At the r²SCAN level, VFe$_{4}$ [I4/mmm, tetragonal] (remark: doubtful) shows a wavenumber of the lowest-lying optical phonon at the Brillouin zone centre (negative if imaginary) of 163.9 cm⁻¹.